Simulation summary

Within DFT-HSE06, Al6 Ca1 Cu1 [P4/mmm, tetragonal] (remark: without LO-TO splitting) is found to have an ω_max(Γ) of 418 cm-1.